Computed values

Si on N's site in wurtzite AlN (P63mc) (charge 0, spin 1/2, about C1 symmetry) was studied in PBEsol on HSE06 geometries, where its combined contribution of all aluminum atoms to the net spin magnetisation equals 0.26 electrons, its combined contribution of all nitrogen atoms to the net spin magnetisation equals 0.31 electrons and its combined contribution of all silicon atoms to the net spin magnetisation equals 0.44 electrons.
A defect pair of nitrogen on the oxygen site and carbon on the oxygen site (NO–CO) in α-Al$_{2}$O$_{3}$ (q = +2, S = 1/2, approximately C1 symmetry) was studied in DD-PBE0 on HSE06 geometries, where its combined contribution of all aluminum atoms to the net spin magnetisation equals 0.14 electrons, its combined contribution of all carbon atoms to the net spin magnetisation equals 0.55 electrons, its combined contribution of all nitrogen atoms to the net spin magnetisation equals 0.14 electrons and its combined contribution of all oxygen atoms to the net spin magnetisation equals 0.17 electrons.